Computed values

The recoil ejection of Cl from the surface of rearranged form of bare monoclinic HfO2(001), then modified (O replaced by 2 Cl: 0.9 per nm²) (kick along the outward normal to the Cl atom, which has 1 Cl-Hf bond to the surface and is outermost, 1.06 nm² cell at 0 K, one trajectory after a recoil of 6.837 eV) was studied in r²SCAN molecular dynamics (remark: the fragment may still share charge with the slab where its flight was stopped), where its normal component of the Cl kinetic energy after 8.82 fs equals 6.09 eV, its normal component of the Cl kinetic energy after 18.62 fs equals 4.84 eV, its normal component of the Cl kinetic energy after 27.73 fs equals 3.90 eV, its normal component of the Cl kinetic energy after 39.95 fs equals 3.01 eV, its normal component of the Cl kinetic energy after 53.72 fs equals 2.35 eV and its normal component of the Cl kinetic energy after 69.08 fs equals 1.88 eV.